| compound | space group | method | remark | result |
|---|---|---|---|---|
| LiTaOCl4 | C2/m, No. 12 | r2SCAN, of the electrons alone, at long wavelengths | - | double refraction 0.136; refr. index 1.980 |
| Li2ClF3 | C2/m | DD-r2SCANH | - | DD-r2SCANH minimum direct gap minus fundamental gap 0.01 eV |
| Cs2CrSnCl6 | I4/mmm, No. 139 | r2SCAN+rVV10 | the magnetic order is undecided | largest atomic magnetic moment 3.44 μB; magnetic polarization J 0.16 T; FM stabilisation energy against the most favourable competing order 2 meV per magnetic atom |
| sodium trichlorostannate | Pna2_1, No. 33 | r2SCAN+rVV10 | - | min. optical phonon freq. (Γ point) 37 1/cm; highest Γ-point phonon frequency including LO–TO splitting 275 1/cm; mean polar phonon frequency 82 1/cm |